With ωB97M-V/SMD//B3LYP-D4 with no outer waters, we obtain for aqueous [In(HSO4)(H2O)5]²⁺ (octahedral, singlet, ligand bound by 1 sulfuryl O, protonated at sulfuryl O; ligand, in any protonation state: sulfate) a Wiberg bond order from In to the ligand's sulfuryl O of 0.36 and an In–OH₂ bond order (Wiberg) of 0.33.